First-principles data

ScAl3N4 (space group P3m1), (11-20) surface, 8.0 Å film by DFT (r2SCAN) → electron affinity χ 2.14 eV